First-principles data

MnFe3 (space group C2/m), +1.5% uniaxial strain along [100], other dimensions held by MACE-MPA-0 (machine-learned potential) → strain energy E$_{s}$ 1.978 meV/atom, σ (uniaxial, tension positive) 3.800 GPa
monoclinic TaWTi$_{6}$C$_{8}$ (tantalum tungsten titanium carbide) (space group P2/m, No. 10), uniaxial strain ε = -2.25% along [010] by MACE-MPA-0 (machine-learned potential) → strain energy E$_{s}$ 8.205 meV/atom, σ (uniaxial, tension positive) -11.46 GPa
tetragonal NaSr$_{2}$SiI (space group P4mm, No. 99), [100]–[001] shear strain: +4.5% by PET-MAD-S 1.6 (machine-learned potential) → strain energy E$_{s}$ 0.865 meV/atom, stress in shear 0.127 GPa
rhombohedral Li$_{2}$TaNbO$_{6}$ (lithium tantalum niobium oxide) (space group R$\bar{3}$, No. 148), uniaxial strain ε = -3% along [11$\bar{2}$0] by MACE-MPA-0 (machine-learned potential) → strain energy E$_{s}$ 6.926 meV/atom, σ (uniaxial, tension positive) -6.682 GPa
PbBi (space group C2/m), +1% uniaxial strain along [100] by PET-OMAD-S (machine-learned potential) (remark: doubtful: it relaxed to a cell whose proportions differ from the given one's by over 8%) → strain energy E$_{s}$ 0.253 meV/atom, σ (uniaxial, tension positive) 0.245 GPa
orthorhombic LiMnRhO$_{4}$ (lithium manganese rhodium oxide) (space group Imma, No. 74), uniaxial strain ε = -1% along [100] by PET-OMat-S (machine-learned potential) → strain energy E$_{s}$ 0.585 meV/atom, σ (uniaxial, tension positive) -1.790 GPa
orthorhombic Sr$_{3}$Ni$_{2}$O$_{5}$ (strontium nickel oxide) (space group Immm, No. 71), -2.4% biaxial strain parallel to (100) by PET-OMat-S (machine-learned potential) → strain energy E$_{s}$ 11.84 meV/atom, average in-plane stress (σ$_{xx}$ + σ$_{yy}$)/2 (tensile > 0) -5.808 GPa
monoclinic Co$_{2}$GeSi (space group P2$_{1}$, No. 4), (001) biaxial strain, ε$_{∥}$ = +1%, ε$_{⊥}$ = 0 by GGA-PBEsol → strain energy E$_{s}$ 3.134 meV/atom, average in-plane stress (σ$_{xx}$ + σ$_{yy}$)/2 (tensile > 0) 4.635 GPa
tetragonal GeSi$_{7}$ (space group I$\bar{4}$2m, No. 121), -1.5% biaxial strain parallel to (001) by SevenNet-0 (machine-learned potential) → strain energy E$_{s}$ 4.304 meV/atom, average in-plane stress (σ$_{xx}$ + σ$_{yy}$)/2 (tensile > 0) -2.202 GPa
LaYAl2O6 (space group R32), -2% uniaxial strain along [0001] by GGA-PBE → strain energy E$_{s}$ 4.665 meV/atom, σ (uniaxial, tension positive) -6.830 GPa
monoclinic Sn$_{2}$GeSiO$_{8}$ (space group Pm, No. 6), (001) biaxial strain, ε$_{∥}$ = +3%, ε$_{⊥}$ = 0 by rigid-ion Morse (force field) → strain energy E$_{s}$ 29.38 meV/atom, average in-plane stress (σ$_{xx}$ + σ$_{yy}$)/2 (tensile > 0) 14.02 GPa
rhombohedral Sb (space group R-3m), +1% biaxial strain in the (0001) plane by r²SCAN → strain energy E$_{s}$ 1.847 meV/atom, average in-plane stress (σ$_{xx}$ + σ$_{yy}$)/2 (tensile > 0) 0.939 GPa
monoclinic GeSi$_{3}$ (space group P2/m, No. 10), (100) biaxial strain, ε$_{∥}$ = -2.4%, ε$_{⊥}$ = 0 by GFN1-xTB (tight binding) → strain energy E$_{s}$ 17.18 meV/atom, average in-plane stress (σ$_{xx}$ + σ$_{yy}$)/2 (tensile > 0) -5.411 GPa
orthorhombic intermetallic MgAgCu (space group Imma, No. 74), uniaxial strain ε = +1% along [010] by PET-OMAD-S (machine-learned potential) → strain energy E$_{s}$ 0.479 meV/atom, σ (uniaxial, tension positive) 0.931 GPa
trigonal WSiC$_{2}$ (space group P3m1, No. 156), [1$\bar{1}$00]–[0001] shear strain: +1.5% by PET-OMat-S (machine-learned potential) → strain energy E$_{s}$ 0.465 meV/atom, stress in shear 0.733 GPa
CdHgZn2S4 (space group P3m1), +2.4% biaxial strain in the (0001) plane, other dimensions held by Stillinger-Weber (force field) → strain energy E$_{s}$ 14.98 meV/atom, average in-plane stress (σ$_{xx}$ + σ$_{yy}$)/2 (tensile > 0) 4.300 GPa